Simulation summary

crystal	symmetry	method	lowest q = 0 optical phonon frequency ν$_{opt}$ (minus sign if imaginary) [cm-1]	direction-averaged optical dielectric constant	mean long-wavelength refractive index
AsB$_{3}$O$_{6}$	C2, #5	DFT (PBEsol)	126.3	3.224	1.796